Calculated properties

crystal; space group; functional; result
HfMoZrTi2N5; Cm; r2SCAN; "mean nearest-neighbour (NN) distance of hafnium for a coordination number of 6 2.188 Å; mean nearest-neighbour (NN) distance of molybdenum for a coordination number of 6 2.238 Å"
HfTiN2O; Cc; PBE; mean nearest-neighbour (NN) distance of hafnium for a coordination number of 6 2.182 Å
Ba2SrHf2TiO9; Cmmm; PBE; mean nearest-neighbour (NN) distance of hafnium for a coordination number of 6 2.094 Å
HfSnGeSiO8; P-1; PBE; mean nearest-neighbour (NN) distance of hafnium for a coordination number of 6 2.069 Å